Compound, Symmetry, Case, Theory, Remark, Result
gaseous ScCl2(CO), -, name: carbonyldichloroscandium, ωB97M-V//ωB97X-D3(BJ), not checked against measurements; a ground state's spin is unsure, AEA 1.34 eV
glassy InGaZnO4, -, "O atom (bonded to 2 Ga and 1 Zn; 3.86 Å from the defect) at interstitial H (charge -1; as a hydroxyl; nearest metals Zn at 2.2 Å, Ga at 2.2 Å, Ga at 2.6 Å, Zn at 2.8 Å and In at 3.1 Å)", r2SCAN, "not checked against measurements; a learned potential made the glass; metals trap two of the electrons, and in HSE06 such forms are almost never as stable as charge +1; includes a lasting rearrangement of the glass; without the cell's charged background, about 0.2 eV higher per unit of positive charge; with the core hole its sign may differ", O 1s BE shift (initial state only) vs. mean O BE of the defect-free film -0.05 eV; defect-induced initial-state shift in the O 1s binding energy of the same atom -0.05 eV
"SiCl3 bound to hydroxylated α-Al2O3(0001), areal density of bridging OH 15.3/nm²", -, "intact molecule, surface coverage 0.73 nm^-2", ωB97M-V//r2SCAN+rVV10, not checked against measurements; a bond of the surface opens, adsorption energy E_ads (negative = exothermic) -1.02 eV
gas-phase reaction [VI4]2 → 2 VI4, -, -, ωB97M(2)//PBE0-D3(BJ), not checked against measurements; a ground state's spin is unsure; the dimer is a loose pair, ΔH_diss(298 K) 24.7 kJ/mol
"Al(100) surface carrying 3.1 adsorbed chlorine atoms per nm², with no termination before adsorption", -, surface area of 1.27 nm² per cell, rev-vdW-DF2//r2SCAN+rVV10, "a rebuilt layer, which a real surface needn't reach; r2SCAN+rVV10 missed its lab check on level shifts", work function 5.24 eV; change in surface work function compared with the surface before modification 0.80 eV
bare Cu(111), -, "reaction [C4H10O3P]* + Ru(tmm)(CO)3 → [C4H10O3P]Ru(tmm)(CO)2* + CO (Ru(tmm)(CO)3 = tricarbonyl(trimethylenemethane)ruthenium) at a full inhibitor layer of butylphosphonic acid (bound by BuPO3H2 → PC4H10O3* + ½ H2; 5.4 per nm²), 1.48 nm² cell, gas at 10 Pa", transition-state theory on r2SCAN+rVV10, "not checked against measurements; from a constrained structure, not a true saddle; the final products' energy is unknown; with estimated vibrations", "log10 of the site-normalized net reaction rate in s⁻¹ at 150 °C, with competing channels neglected -64.6; log10 of the site-normalized net reaction rate in s⁻¹ at 250 °C, with competing channels neglected -52.4; log10 of the site-normalized net reaction rate in s⁻¹ at 350 °C, with competing channels neglected -44.1"
a-HfO2 slab with 6.7 surface OH per nm², -, "reaction O-H* + MoCl5 → O-MoCl4* + HCl at a full inhibitor layer of butylphosphonic acid (bound by BuPO3H2 + OH* → PC4H10O3* + H2O; 3.3 per nm²), less one molecule per cell,, cell footprint 1.19 nm², gas pressure set to 10 Pa", transition-state theory on optB88-vdW//r2SCAN+rVV10, "not checked against measurements; a product has no bond to the surface, and might desorb; from a constrained structure, not a true saddle; one patch of a glass that a learned potential made; with estimated vibrations", "log kb (base 10, backward reaction, s⁻¹) at 400 °C 7.4"
rock-salt MgO with 1 Be for Mg in 16 formula units, -, "(111) film at -2% biaxial strain, space group Cm, pseudocubic axes a ≤ b ≤ c", LDA, not checked against measurements; includes local shifts around the defects, mean polar off-centring of magnesium along the a axis 0.013 angstrom; mean Mg polar displacement along the b axis 0.013 angstrom; mean Mg polar displacement along the c axis 0.014 angstrom; ionic contribution to the polarization based on formal charges 9.5 μC cm⁻²
gaseous GeF(OH)3⁺, -, "doublet, cation of: fluorotrihydroxygermane", ωB97X-D3(BJ), -, distance between Ge and F 1.680 angstrom; length of the shortest bond between central Ge and ligand O 1.698 angstrom; largest Ge–O separation between centre and ligand 1.806 angstrom; F-Ge-O bond angle (min.) 109 degrees; largest angle subtended at Ge by F and O 121 degrees; smallest ∠(O–Ge–O) 77 degrees
PbZrO3 (lead(II) zirconate), Pbam, "Cd substituting for Pb (Cd(Pb)), 4h Wyckoff site, 8 O neighbours, mean distance 2.73 Å", G0W0@r2SCAN + r2SCAN relaxation energies, may be too deep; the host's gap is unsure; not converged with the cell's size; not checked against measurements, charge-state transition level (0/2-) referenced to the VBM 3.24 eV
the aqueous cleavage of the Si-N bond of Si(OH)3-NHSiH3 (a cluster model of silicon nitride) by water (helped by HF), -, "3 further explicit waters, etchant at 1 mol/L, associative path", ωB97M-V/C-PCM//B3LYP-D4, this method missed its lab check; ωB97M-V's Si-N barriers are far below those from measured etch rates, Gibbs free energy of activation ΔG‡ at 25 °C for the greatest climb from the reactants or any previously reached minimum (whether or not on the path) 56.4 kJ/mol; log10(k_Eyring/s⁻¹) per bond at 25 °C with 1 mol/L etchant 2.9
wurtzite BeO, P63mc, "vacancy on O's site, neutral, 1e20 defects/cm³, averaged over directions", PBEsol (partly with r2SCAN force constants) + T-matrix and Boltzmann transport, the same calculation in r2SCAN missed its lab check; a lower structure may have been missed; this charge state may not be the stable one, lattice thermal conductivity κL at 300 K for a boundary mean free path of 20 nm 48.3 W/m-K; lattice thermal conductivity κL at 300 K for a boundary mean free path of 100 nm 113 W/m-K; lattice thermal conductivity κL at 300 K for a boundary mean free path of 1000 nm 193 W/m-K
"WSe2(1L)/In2S3(1L) stack (polar In2S3, α-In2Se3 prototype)", -, "2×2 on √3×√3 cells, rotated by 30°, the polar layer strained to fit", r2SCAN+rVV10, not checked against measurements, biaxial strain of the α-In2Se3-type In2S3 layer -1.38 %; WSe2 layer strain (biaxial) 0.00 %
gaseous BCl2(NSi2H6), -, name: dichloro(disilylamino)borane, r2SCAN-D4//ωB97X-D3(BJ), this method's mean absolute error is over its lab check's limit, vertical IE 9.98 eV
TiSi, Pnma, Si vacancy, RPBE + dilute-defect thermodynamics with r2SCAN vibrations, the same calculation in r2SCAN missed its lab check on diffusion in compounds, "base-10 logarithm of the equilibrium number of defects per lattice site at 400 °C in the stoichiometric compound -14.7; lg cd at thermal equilibrium, 400 °C, +0.2 at.% Si off stoichiometry, cd per lattice site -24.3; lg cd at thermal equilibrium, 400 °C, +0.2 at.% Ti off stoichiometry, cd per lattice site -5.0"
amorphous 1:1:4 indium-gallium-zinc oxide, -, "O atom (bonded to 4 Zn; 2.85 Å from the defect) at an O vacancy holding one H (charge +1; as H on metal; the missing O was bonded to 1 In, 1 Ga and 2 Zn; nearest metals Ga at 1.9 Å, Zn at 2.0 Å, In at 2.5 Å, Zn at 2.6 Å and Zn at 3.3 Å)", LAK on r2SCAN geometries, such values missed their lab check; a learned potential made the glass, ¹⁷O quadrupolar coupling constant C_Q -2.42 MHz